DFT results

At the r²SCAN+U+rVV10 level, monoclinic RbCuCl$_3$ (space group C2/c) shows a per-atom electron population of the occupied Rb(4p) states of 6.0, a rubidium 4p band centre (filled states only, valence band top at zero) of -8.93 eV, a per-atom electron population of the occupied Cu(3d) states of 9.3, a copper 3d band centre (filled states only, valence band top at zero) of -3.36 eV, a per-atom electron population of the occupied Cl(3p) states of 5.6 and a chlorine 3p band centre (filled states only, valence band top at zero) of -1.83 eV. According to r²SCAN+rVV10, BiPdTe (space group P213) has a per-atom electron population of the occupied Bi(6s) states of 1.9, a barycentre of the filled part of the Bi 6s band referenced to the Fermi energy of -11.07 eV, a per-atom electron population of the occupied Bi(6p) states of 2.9, a barycentre of the filled part of the Bi 6p band referenced to the Fermi energy of -3.26 eV, a per-atom electron population of the occupied Pd(4d) states of 9.2 and a barycentre of the filled part of the Pd 4d band referenced to the Fermi energy of -3.46 eV. According to DFT (r2SCAN), SmAuSn (space group P63mc) has a per-atom electron population of the occupied Sm(5d) states of 2.2, a barycentre of the filled part of the Sm 5d band referenced to the Fermi energy of -3.03 eV, a per-atom electron population of the occupied Au(5d) states of 9.6, a barycentre of the filled part of the Au 5d band referenced to the Fermi energy of -5.50 eV, a per-atom electron population of the occupied Sn(5s) states of 1.4 and a barycentre of the filled part of the Sn 5s band referenced to the Fermi energy of -8.18 eV. At the r²SCAN+rVV10 level, cubic CdPo (space group F$\bar{4}$3m) shows a per-atom electron population of the occupied Cd(4d) states of 10, a barycentre of the filled part of the Cd 4d band referenced to the Fermi energy of -8.53 eV, a per-atom electron population of the occupied Po(6p) states of 5.0 and a barycentre of the filled part of the Po 6p band referenced to the Fermi energy of -1.98 eV. According to r²SCAN+U+rVV10, monoclinic CsFe$_2$SnCl$_8$ (space group C2/m) has a per-atom electron population of the occupied Cs(5p) states of 6.0, a barycentre of the filled part of the Cs 5p band referenced to the Fermi energy of -7.58 eV, a per-atom electron population of the occupied Fe(3d) states of 6.0, a barycentre of the filled part of the Fe 3d band referenced to the Fermi energy of -5.53 eV, a per-atom electron population of the occupied Sn(5s) states of 2.0 and a barycentre of the filled part of the Sn 5s band referenced to the Fermi energy of -5.66 eV. At the DFT (r2SCAN) level, tetragonal La$_3$Ta$_2$As$_2$N$_4$ (space group I4/mmm) shows a per-atom electron population of the occupied La(5d) states of 1.7, a barycentre of the filled part of the La 5d band referenced to the Fermi energy of -3.40 eV, a per-atom electron population of the occupied La(4f) states of 0.2, a barycentre of the filled part of the La 4f band referenced to the Fermi energy of -2.35 eV, a per-atom electron population of the occupied Ta(5d) states of 3.0 and a barycentre of the filled part of the Ta 5d band referenced to the Fermi energy of -3.96 eV. According to r²SCAN+rVV10, orthorhombic C$_9$H$_7$FN$_2$O (space group P2$_1$2$_1$2$_1$) has a per-atom electron population of the occupied N(2p) states of 3.4, a nitrogen 2p band centre (filled states only, valence band top at zero) of -5.52 eV, a per-atom electron population of the occupied F(2p) states of 5.3 and a fluorine 2p band centre (filled states only, valence band top at zero) of -6.56 eV. According to DFT (r2SCAN), hexagonal Ca$_2$RuSn$_3$ (space group P6$_3$/mmc) has a per-atom electron population of the occupied Ru(4d) states of 7.7, a barycentre of the filled part of the Ru 4d band referenced to the Fermi energy of -2.01 eV, a per-atom electron population of the occupied Sn(5s) states of 1.5, a barycentre of the filled part of the Sn 5s band referenced to the Fermi energy of -7.86 eV, a per-atom electron population of the occupied Sn(5p) states of 3.2 and a barycentre of the filled part of the Sn 5p band referenced to the Fermi energy of -3.25 eV. According to DFT (r2SCAN), HfCo4As2 (space group P42/mnm) has a per-atom electron population of the occupied As(4p) states of 3.9 and a barycentre of the filled part of the As 4p band referenced to the Fermi energy of -5.30 eV. At the DFT (r2SCAN) level, SrNi2P4 (space group I4/mmm) shows a per-atom electron population of the occupied Ni(3d) states of 8.9, a barycentre of the filled part of the Ni 3d band referenced to the Fermi energy of -2.57 eV, a per-atom electron population of the occupied P(3p) states of 3.7 and a barycentre of the filled part of the P 3p band referenced to the Fermi energy of -4.76 eV. According to r²SCAN+rVV10, monoclinic Cs$_3$Sc$_2$CrSe$_6$ (space group C2/m) has a per-atom electron population of the occupied Cs(5p) states of 5.9, a cesium 5p band centre (filled states only, valence band top at zero) of -8.99 eV, a per-atom electron population of the occupied Sc(3d) states of 1.6, a per-atom electron population of the occupied Cr(3d) states of 4.6, a chromium 3d band centre (filled states only, valence band top at zero) of -1.85 eV and a per-atom electron population of the occupied Se(4p) states of 4.9. At the DFT (r2SCAN) level, hexagonal CaY$_2$Zn$_6$ (space group P6/mmm) shows a per-atom electron population of the occupied Y(4d) states of 2.7, a barycentre of the filled part of the Y 4d band referenced to the Fermi energy of -1.84 eV, a per-atom electron population of the occupied Zn(3d) states of 10 and a barycentre of the filled part of the Zn 3d band referenced to the Fermi energy of -7.20 eV. At the r²SCAN+rVV10 level, monoclinic Cs$_3$NaTh$_2$Te$_6$ (space group C2/m) shows a per-atom electron population of the occupied Cs(5p) states of 6.0, a cesium 5p band centre (filled states only, valence band top at zero) of -8.53 eV, a per-atom electron population of the occupied Th(6d) states of 2.4, a per-atom electron population of the occupied Th(5f) states of 0.6, a thorium 5f band centre (filled states only, valence band top at zero) of -0.96 eV and a per-atom electron population of the occupied Te(5s) states of 1.7. At the DFT (r2SCAN) level, tetragonal Ca$_2$Ag$_3$GaGe$_4$ (space group P$\bar{4}$m2) shows a per-atom electron population of the occupied Ag(4d) states of 9.8, a barycentre of the filled part of the Ag 4d band referenced to the Fermi energy of -5.54 eV, a per-atom electron population of the occupied Ga(4s) states of 1.1, a barycentre of the filled part of the Ga 4s band referenced to the Fermi energy of -7.12 eV, a per-atom electron population of the occupied Ga(4p) states of 2.2 and a barycentre of the filled part of the Ga 4p band referenced to the Fermi energy of -4.44 eV. At the DFT (r2SCAN) level, tetragonal Au$_2$ZrGa (space group I4/mmm) shows a per-atom electron population of the occupied Au(5d) states of 9.6, a barycentre of the filled part of the Au 5d band referenced to the Fermi energy of -5.24 eV, a per-atom electron population of the occupied Zr(4d) states of 3.1, a barycentre of the filled part of the Zr 4d band referenced to the Fermi energy of -2.91 eV, a per-atom electron population of the occupied Ga(4s) states of 1.3 and a barycentre of the filled part of the Ga 4s band referenced to the Fermi energy of -6.62 eV. At the r²SCAN+U level, trigonal TlYPuCl$_6$ (space group P$\bar{3}$1c) shows a per-atom electron population of the occupied Tl(6s) states of 1.9, a thallium 6s band centre (filled states only, valence band top at zero) of -6.62 eV, a per-atom electron population of the occupied Tl(6p) states of 0.5, a thallium 6p band centre (filled states only, valence band top at zero) of -5.98 eV, a per-atom electron population of the occupied Y(4d) states of 1.3 and an yttrium 4d band centre (filled states only, valence band top at zero) of -6.07 eV.